Calculated properties

the aqueous cleavage of the Si-O bond of Si(OH)F2-OSiH3 (a cluster model of SiO2) by NH3, 3 further explicit waters, etchant at 1 mol/L, associative path
functional: PBE0-D3(BJ)/SMD//B3LYP-D4
remark: this method missed its lab check
free energy of activation ΔG_act (25 °C, max. rise from reactants or any prior minimum, even off-path): 75.0 kJ/mol
common logarithm of the transition-state theory (TST) rate per bond per second in 1 molar etchant at 25 °C: -0.4

the aqueous cleavage of the Sn-O bond of Sn(CH3)(OH)2-OSn(OH)2CH3 (a cluster model of a tin-oxo resist) by OH⁻, 3 further explicit waters, etchant at 1 mol/L, hydrolysis
functional: ωB97M-V/C-PCM//B3LYP-D4
remark: this method missed its lab check; rough, as its top isn't a saddle; the metal has fewer neighbors than in many solids, so may react far more easily than its film; the metal may hold too few waters; ωB97M-V's barriers on metals are below measured ones; forms with a further bridge, which can be much lower, were left out
ΔG‡(25 °C, largest rise from reactants or any earlier minimum): 39.2 kJ/mol
common logarithm of the transition-state theory (TST) rate per bond per second in 1 molar etchant at 25 °C: 5.9

the aqueous cleavage of the Si-O bond of Si(OH)F2-OSi(OH)3 (a cluster model of SiO2) by water (helped by H3PO4), 3 further explicit waters, etchant at 1 mol/L, associative path
functional: LC-ωPBE-D3(BJ)/SMD//B3LYP-D4
remark: this method missed its lab check
ΔG‡(25 °C, largest rise from reactants or any earlier minimum): 57.7 kJ/mol
common logarithm of the transition-state theory (TST) rate per bond per second in 1 molar etchant at 25 °C: 2.7

Si–N bond-breaking step in wet etching of silicon nitride by aqueous H3PO4 (SiF-NH at one corner of a Si4(NH)6 cage cluster, H at the others), 3 further explicit waters, etchant at 1 mol/L, associative path
functional: ωB97M-V/C-PCM//B3LYP-D4
remark: this method missed its lab check; ωB97M-V's Si-N barriers are far below those from measured etch rates
ΔG‡(25 °C, largest rise from reactants or any earlier minimum): 34.8 kJ/mol
common logarithm of the transition-state theory (TST) rate per bond per second in 1 molar etchant at 25 °C: 6.7

the aqueous cleavage of the Si-O bond of Si(CH3)3-OSi(OH)3 (a cluster model of a silylated oxide or low-k film) by water (helped by H3PO4), 3 further explicit waters, etchant at 1 mol/L, direct path with no adduct
functional: ωB97M-V/C-PCM//B3LYP-D4
remark: this method missed its lab check
ΔG‡(25 °C, largest rise from reactants or any earlier minimum): 110.0 kJ/mol
common logarithm of the transition-state theory (TST) rate per bond per second in 1 molar etchant at 25 °C: -6.5

aqueous Ge-Si scission with F⁻ as the etching species (Ge(SiH3)(OH)2-SiH3 cluster for SiGe), 1 further explicit water, etchant at 1 mol/L, an alternative to the lowest path found, associative path
functional: LC-ωPBE-D3(BJ)/SMD//B3LYP-D4
remark: this method missed its lab check; with so few waters the separated reactants lie too high, so the etchant seems too reactive; ωB97M-V's barriers for Ge and SiGe are far above those from measured etch rates
ΔG‡(25 °C, largest rise from reactants or any earlier minimum): 109.6 kJ/mol

aqueous cleavage of the Si-H bond of Si-H at a corner of a ten-atom cage cut from silicon and capped with H, as on a (111) face (a cluster model of silicon) by F⁻, 3 further explicit waters, etchant at 1 mol/L, associative path
functional: ωB97M-V/SMD//B3LYP-D4
remark: this method missed its lab check
ΔG‡(25 °C, largest rise from reactants or any earlier minimum): 137.5 kJ/mol
common logarithm of the transition-state theory (TST) rate per bond per second in 1 molar etchant at 25 °C: -11.3
decimal logarithm of the second-order Eyring rate coefficient per bond in dm³ mol⁻¹ s⁻¹ at 25 °C and infinite dilution: -11.3

aqueous Si–C bond cleavage in the low-k SiCOH model cluster SiF3–CH3 by H2O with the assistance of ethylenediamine, 3 further explicit waters, etchant at 1 mol/L, associative path
functional: PBE0-D3(BJ)/SMD//B3LYP-D4
remark: this method missed its lab check
ΔG‡(25 °C, largest rise from reactants or any earlier minimum): 137.6 kJ/mol
common logarithm of the transition-state theory (TST) rate per bond per second in 1 molar etchant at 25 °C: -11.3

the aqueous cleavage of the Ge-Si bond of GeH(GeH3)2-SiH3 (a cluster model of SiGe) by HF2⁻, 3 further explicit waters, etchant at 1 mol/L, direct path with no adduct
functional: PBE0-D3(BJ)/SMD//B3LYP-D4
remark: this method missed its lab check; ωB97M-V's barriers for Ge and SiGe are far above those from measured etch rates
ΔG‡(25 °C, largest rise from reactants or any earlier minimum): 183.7 kJ/mol
common logarithm of the transition-state theory (TST) rate per bond per second in 1 molar etchant at 25 °C: -19.4

aqueous oxidation of the Si-H bond of Si(BH3⁻)(SiH3)(OH)-H (a cluster model of silicon with boron) by peracetic acid, 3 further explicit waters, etchant at 1 mol/L, one-step oxidation
functional: LC-ωPBE-D3(BJ)/SMD//B3LYP-D4
remark: this method missed its lab check; B3LYP-D4 and ωB97M-V disagree, so the saddle may be misplaced
ΔG‡(25 °C, largest rise from reactants or any earlier minimum): 125.8 kJ/mol
common logarithm of the transition-state theory (TST) rate per bond per second in 1 molar etchant at 25 °C: -9.2

aqueous cleavage of the Si-O bond of Si(CH2SiH3)(OH)2-OSiH3 (a cluster model of a low-k film or a silane's monolayer) by H3PO4, 3 further explicit waters, etchant at 1 mol/L, an alternative to the lowest path found, associative path
functional: r2SCAN-D4/SMD//B3LYP-D4
remark: this method missed its lab check
ΔG‡(25 °C, largest rise from reactants or any earlier minimum): 73.2 kJ/mol

the aqueous cleavage of the Sn-O bond of Sn(OH)3-OSi(OH)3 (a cluster model of a silicate of Sn) by HF, 3 further explicit waters, etchant at 1 mol/L, a path on which the metal first binds the new group
functional: ωB97M-V/C-PCM//B3LYP-D4
remark: this method missed its lab check; the metal has fewer neighbors than in many solids, so may react far more easily than its film; the metal may hold too few waters; ωB97M-V's barriers on metals are below measured ones; forms with a further bridge, which can be much lower, were left out
free energy of activation ΔG_act (25 °C, max. rise from reactants or any prior minimum, even off-path): 51.6 kJ/mol
common logarithm of the transition-state theory (TST) rate per bond per second in 1 molar etchant at 25 °C: 3.8

aqueous reaction Si(NH2)3-N(SiH3)2 + HF2⁻ (Si–N scission, SiN_x cluster model), 3 further explicit waters, etchant at 1 mol/L, an alternative to the lowest path found, associative path
functional: ωB97M-V/SMD//B3LYP-D4
remark: this method missed its lab check; ωB97M-V's Si-N barriers are far below those from measured etch rates
ΔG‡(25 °C, largest rise from reactants or any earlier minimum): 88.2 kJ/mol

the aqueous oxidation of the Si-H bond of SiH-H on an edge of a ten-atom cage cut from silicon and capped with H, as on a (100) face (a cluster model of silicon) by HO2⁻, 3 further explicit waters, etchant at 1 mol/L, multistep oxidation
functional: ωB97M-V/C-PCM//B3LYP-D4
remark: this method missed its lab check; probably too high, as this functional overestimates saddles with a long O-O bond
ΔG‡(25 °C, largest rise from reactants or any earlier minimum): 71.6 kJ/mol
common logarithm of the transition-state theory (TST) rate per bond per second in 1 molar etchant at 25 °C: 0.2

the aqueous cleavage of the Si-N bond of Si(NHSiH3)3-NH2 (a cluster model of silicon nitride) by HO2⁻ (keeping its O-O bond), 3 further explicit waters, etchant at 1 mol/L, an alternative to the lowest path found, associative path
functional: ωB97M-V/SMD//B3LYP-D4
remark: this method missed its lab check; ωB97M-V's Si-N barriers are far below those from measured etch rates
ΔG‡(25 °C, largest rise from reactants or any earlier minimum): 53.0 kJ/mol

the aqueous cleavage of the Si-Si bond of SiH2(SiH3)-SiH3 (a cluster model of silicon) by HF with H3O⁺, 3 further explicit waters, etchant at 1 mol/L, its parts already together, direct path with no adduct
functional: DLPNO-CCSD(T)/CBS//B3LYP-D4 plus ωB97M-V/SMD solvation
remark: this method missed its lab check
ΔG‡(25 °C, largest rise from reactants or any earlier minimum): 150.9 kJ/mol
log10 k (Eyring, per bond, k in s⁻¹, 25 °C, 1 M preassociated etchant): -13.6

the aqueous cleavage of the Si-Si bond of Si(OH)3-SiH3 (a cluster model of silicon) by HF, 6 further explicit waters, etchant at 1 mol/L, associative path
functional: r2SCAN-D4/SMD//B3LYP-D4
remark: this method missed its lab check
ΔG‡(25 °C, largest rise from reactants or any earlier minimum): 68.4 kJ/mol
common logarithm of the transition-state theory (TST) rate per bond per second in 1 molar etchant at 25 °C: 0.8

Si-Si bond oxidation by HOCl in water (silicon cluster model SiH2(SiH3)-SiH3), 3 further explicit waters, etchant at 1 mol/L, one-step oxidation
functional: ωB97M-V/SMD//B3LYP-D4
remark: this method missed its lab check
ΔG‡(25 °C, largest rise from reactants or any earlier minimum): 113.8 kJ/mol
common logarithm of the transition-state theory (TST) rate per bond per second in 1 molar etchant at 25 °C: -7.1
decimal logarithm of the second-order Eyring rate coefficient per bond in dm³ mol⁻¹ s⁻¹ at 25 °C and infinite dilution: -7.1

aqueous reaction of the HF2⁻ ion with ZrF3-NHZr(OH)3 (a model cluster for the oxidised surface of zirconium nitride) that breaks the Zr–N bond, 3 further explicit waters, etchant at 1 mol/L, a path on which the metal first binds the new group
functional: PBE0-D3(BJ)/SMD//B3LYP-D4
remark: this method missed its lab check; another path, with a much lower barrier, may be taken instead; the metal has fewer neighbors than in many solids, so may react far more easily than its film; the metal may hold too few waters; ωB97M-V's barriers on metals are below measured ones; forms with a further bridge, which can be much lower, were left out
ΔG‡(25 °C, largest rise from reactants or any earlier minimum): 75.6 kJ/mol
common logarithm of the transition-state theory (TST) rate per bond per second in 1 molar etchant at 25 °C: -0.4

the aqueous oxidation of the Ge-Si bond of Ge(OSiH3)2(SiH3)-SiH3 (a cluster model of SiGe under its native oxide) by peracetic acid, 3 further explicit waters, etchant at 1 mol/L, an alternative to the lowest path found, one-step oxidation
functional: ωB97M-V/SMD//B3LYP-D4
remark: this method missed its lab check; ωB97M-V's barriers for Ge and SiGe are far above those from measured etch rates
ΔG‡(25 °C, largest rise from reactants or any earlier minimum): 92.3 kJ/mol

Si-N bond breaking by H2O (aqueous, Si3N4 cluster model Si(OH)3-NHSiH3), 3 further explicit waters, in pure water, an alternative to the lowest path found, associative path
functional: r2SCAN-D4/SMD//B3LYP-D4
remark: this method missed its lab check; ωB97M-V's Si-N barriers are far below those from measured etch rates
ΔG‡(25 °C, largest rise from reactants or any earlier minimum): 78.7 kJ/mol

attack of OH⁻ in water that cleaves the In–N bond of [In(OH)3–NH2]⁻ (an anionic cluster modeling InN in an alkaline environment), 3 further explicit waters, etchant at 1 mol/L, hydrolysis
functional: DLPNO-CCSD(T)/CBS//B3LYP-D4 plus ωB97M-V/SMD solvation
remark: this method missed its lab check; continuum solvation is poor at so high a charge; the metal has fewer neighbors than in many solids, so may react far more easily than its film; the metal may hold too few waters; ωB97M-V's barriers on metals are below measured ones
ΔG‡(25 °C, largest rise from reactants or any earlier minimum): 20.2 kJ/mol
common logarithm of the transition-state theory (TST) rate per bond per second in 1 molar etchant at 25 °C: 9.3

aqueous oxidation of the Si-H bond of Si(OSiH3)(SiH3)2-H (a cluster model of silicon's native oxide) by peracetic acid, 3 further explicit waters, etchant at 1 mol/L, an alternative to the lowest path found, one-step oxidation
functional: PBE0-D3(BJ)/SMD//B3LYP-D4
remark: this method missed its lab check
ΔG‡(25 °C, largest rise from reactants or any earlier minimum): 110.1 kJ/mol

H3O⁺-assisted hydrolysis of Si(OSiH3)2(OH)–CH3 (a cluster mimicking low-k organosilica) at the Si–C bond in water, 3 further explicit waters, etchant at 1 mol/L, an alternative to the lowest path found, direct path with no adduct
functional: PBE0-D3(BJ)/SMD//B3LYP-D4
remark: this method missed its lab check; rough, as a constrained structure stands in for a saddle; probably too high, as the hydronium must stay beside the bond
ΔG‡(25 °C, largest rise from reactants or any earlier minimum): 185.9 kJ/mol